Simulation summary

β-LiAsSe<sub>2</sub> (100) | r2SCAN+rVV10 (remark: may be polar) | surface energy σ 0.29 J/m^2
NaLiAlGe (sodium lithium aluminum germanide) (P-3m1), (0001) face | DFT (r2SCAN) | surface energy σ 0.13 J/m^2